Computed values

With r²SCAN+rVV10, we obtain for the band of the N-H stretch of hydrogen-bonded NH bonded to two Si (one mode per cell) at the reacting site after the step N-H* + SiMe3(NMe2) → N-SiMe3* + HNMe2 on (10-10)-oriented β-Si3N4 with 4.5 NH2 and 4.5 NH surface species per nm² (simulation cell of 1.3 nm²) (remark: such values missed their lab check in r2SCAN+rVV10; the product may have lower forms) a harmonic wavenumber of 3353 cm-1 and a harmonic wavenumber with D in place of H of 2447 cm-1.

Calculations on the band of the antisymmetric W-F stretch of F bonded to W (one mode per cell) at the reacting site after the step WF5* → WF4* + F* (earlier: WF6 dissociates at its bond to F) on bare Ru(0001) (1.0 nm² cell) with rev-vdW-DF2 (remark: such values missed their lab check in r2SCAN+rVV10; the product may have lower forms) yield a harmonic wavenumber of 648 cm-1.

Calculations on the band of the O-H stretch of hydrogen-bonded OH bonded to Hf and Si (one mode per cell) at the reacting site before the step O-H* + O-HfBr3* → (O)2HfBr2* + HBr (earlier: HfBr4 binds at O-H and loses Br as HBr) on amorphous SiO2 with 4.1 OH per nm² (1.5 nm² cell) with rev-vdW-DF2 (remark: such values missed their lab check in r2SCAN+rVV10; one small patch, and a learned potential made the glass) yield a harmonic wavenumber of 3310 cm-1.

Calculations on the band of the skeletal bend at Al bonded to C and three O (mixed with the Ga-O stretch of O bonded to Al, Ga and Zn; the higher in wavenumber of 2 such; one mode per cell) at the reacting site before the step O-AlMe(OiPr)* + H2O → O-Al(OH)(OiPr)* + CH4 (earlier: AlMe2(OiPr) monomer binds at O-H and loses Me as CH4) on InGaZnO4 (amorphous, surface OH: 6.9 nm⁻²) (simulation cell of 1.2 nm²) with PBEsol (remark: such values missed their lab check in r2SCAN+rVV10; one small patch, and a learned potential made the glass; less sure, as it couples to atoms that were held) yield a harmonic wavenumber of 503 cm-1.

With r²SCAN+rVV10, we obtain for the band of the Si-C stretch of CH3 bonded to Si (one mode per cell) at the reacting site after the step SiH3CH3(g) → SiH3* + CH3* (at the two atoms of one dimer (bare Si and bare Ge)) on otherwise H-terminated Si(001)-2×1 (simulation cell of 2.4 nm²) (remark: the product may have lower forms) a harmonic wavenumber of 690 cm-1 and a harmonic wavenumber with D in place of H of 643 cm-1.

Calculations on the band of the O-H stretch of OH bonded to Al (4 modes per cell) at the reacting site before the step O-H* + HfCl4 → O-HfCl3* + HCl on (1-102)-oriented α-Al2O3 with a hydroxylated surface (4.1 terminal and 4.1 bridging OH sites/nm²) (simulation cell of 1.2 nm²) with PBEsol (remark: such values missed their lab check in r2SCAN+rVV10) yield a harmonic wavenumber (intensity-weighted mean) of 3758 cm-1.

With HSE06, we obtain for the N_Se–P_Se pair in 2H-WSe2 in #194 (2H polytype, at the measured lattice, charge 0, C1 symmetry, local vibrational mode: the 2nd highest of 7) a harmonic wavenumber of 609 cm-1.

Calculations on an O_S center in 2H-MoS2 in #194 (2H polytype, at the measured lattice, charge 0, C3v symmetry, local vibrational mode: the highest of 3) with r2SCAN yield a harmonic wavenumber of 555 cm-1 and a harmonic wavenumber (¹⁸O in place of ¹⁶O at the defect's O) of 529 cm-1.

Calculations on Al on Zn's site next to N on Te's site in ZnTe in F-43m (charge 0, C3v symmetry, local vibrational mode: the highest of 4 found about its light atoms, shared by the defect's Al and N) with PBEsol at r²SCAN's lattice (remark: further local modes may be missing) yield a harmonic wavenumber (64-site cell, one k-point) of 622 cm-1.

With PBEsol, we obtain for the band of the twist of CH2 bonded to two Mo and N (one mode per cell) at the reacting site after the step NMe2* → MeN=CH2* + H* (earlier: NMe2 is adsorbed alone) on bare Mo(110) (1.1 nm² cell) (remark: such values missed their lab check in r2SCAN+rVV10; the product may have lower forms) a harmonic wavenumber of 983 cm-1.

Calculations on the band of the skeletal bend at N bonded to two C, Ge and Hf (mixed with the Ge-N stretch of N bonded to two C, Ge and Hf; skeletal bend at Hf bonded to two Ge and three N; the 2nd highest in wavenumber of 3 such; 3 modes per cell) at the reacting site after the step Hf(NEtMe)4 → Hf(NEtMe)3* + NEtMe* on adsorbate-free Ge(100) with tilted dimers in a p(2×2) arrangement (simulation cell of 1.3 nm²) with rev-vdW-DF2 (remark: the product may have lower forms) yield a harmonic wavenumber (intensity-weighted mean) of 446 cm-1.